DFT (PBEsol) run on Mn4AuZn3 [P4/mmm, No. 123] finished: net magnetization = 1.7 Bohr magnetons per atom
PBE+U run on Sr3Ir2NiO9 [P63/mmc, No. 194] finished: net magnetization = 0.0 Bohr magnetons per atom
DFT (r2SCAN) run on Cu2CoAl [P-3m1], +1.5% uniaxial strain along [0001] finished: net magnetization = 0.0 Bohr magnetons per atom
hybrid DFT (HSE06) run on Cu2CdSnO4 [P-3m1, No. 164] finished: net magnetization = 0.1 Bohr magnetons per atom
rVV10 run on Mg14CuMnO16 [P4/mmm, No. 123], -0.8% biaxial strain in the (001) plane (remark: doubtful) finished: net magnetization = 0.1 Bohr magnetons per atom
DFT (PBE) run on FeCoB2 [P21/m, No. 11], +1.6% biaxial strain in the (001) plane, other dimensions held finished: net magnetization = 0.3 Bohr magnetons per atom
DFT (PBE) run on CaZnFe4O8 [R3m, No. 160] finished: net magnetization = 0.6 Bohr magnetons per atom
DFT (r2SCAN) run on barium manganite [R3m, No. 160], +4.5% biaxial strain in the (0001) plane finished: net magnetization = 0.2 Bohr magnetons per atom
DFT (r2SCAN) run on Ba3Rh2CrO9 [P63/mmc, No. 194] finished: net magnetization = 0.2 Bohr magnetons per atom
DFT (PBE) run on FeCo4 [I4/mmm, No. 139], +1% uniaxial strain along [100] finished: net magnetization = 1.8 Bohr magnetons per atom [experiment: unstrained Fe0.2Co0.8 (alloy): saturation moment per atom 1.95 μB]
PBE+U run on KBe3CoF9 [P-6c2, No. 188] finished: net magnetization = 0.2 Bohr magnetons per atom
DFT (PBEsol) run on BaNi2P2O8 [R-3, No. 148], +0.5% biaxial strain in the (10-10) plane finished: net magnetization = 0.0 Bohr magnetons per atom
DFT (PBEsol) run on PtNi2 [P-3m1, No. 164] finished: net magnetization = 0.6 Bohr magnetons per atom
PBE+U run on SrCr2Nb2O9 [Cmc21, No. 36] finished: net magnetization = 0.4 Bohr magnetons per atom
LDA (VWN) run on GdCo3B2 [P6/mmm, No. 191] finished: net magnetization = 1.2 Bohr magnetons per atom [experiment: saturation moment per atom 1.08 μB]
PBE+D3(BJ) run on VPtS4 [P2/m], on the lattice of TaPtS4 finished: net magnetization = 0.2 Bohr magnetons per atom